DFT results

Crystal  System  Functional  Remark  Result
a-InGaZnO (In:Ga:Zn = 2:3:1)  O atom (bonded to 1 In, 2 Ga and 1 Zn at 1.94 to 2.24 Å), defect-free quenched configuration #5  HSE06 on r2SCAN geometries  such values missed their lab check; a learned potential made the glass  quadrupole coupling C_Q of ¹⁷O -1.05 MHz
a-InGaZnO (In:Ga:Zn = 3:1:2)  O atom (bonded to 3 In and 1 Zn; 3.02 Å from the defect) at an O vacancy (charge 0; the missing O was bonded to 4 In; nearest metals In at 2.0 Å, In at 2.1 Å, In at 2.2 Å, In at 2.6 Å and Ga at 3.5 Å)  r²SCAN  such values missed their lab check; a learned potential made the glass; includes a lasting rearrangement of the glass; the sign means little, as η is near 1  quadrupole coupling C_Q of ¹⁷O 2.61 MHz; field-gradient asymmetry η 0.92
amorphous Ga-Zn oxide (Ga:Zn = 5:1)  O atom (bonded to 2 Ga and 1 Zn at 1.81 to 2.00 Å) (the higher in coupling of 2 such), defect-free, quenched sample 8  r²SCAN  such values missed their lab check; a learned potential made the glass  quadrupole coupling C_Q of ¹⁷O 6.13 MHz; field-gradient asymmetry η 0.43
non-crystalline Ga-Zn oxide of metal composition Ga:Zn = 1:1  O atom (bonded to 2 Ga and 1 Zn; 3.66 Å from the defect) at interstitial H (charge +1; as a hydroxyl; nearest metals Ga at 2.4 Å, Ga at 2.5 Å, Zn at 2.8 Å, Zn at 2.8 Å and Ga at 3.0 Å)  r²SCAN  such values missed their lab check; a learned potential made the glass  quadrupole coupling C_Q of ¹⁷O 5.59 MHz; field-gradient asymmetry η 0.36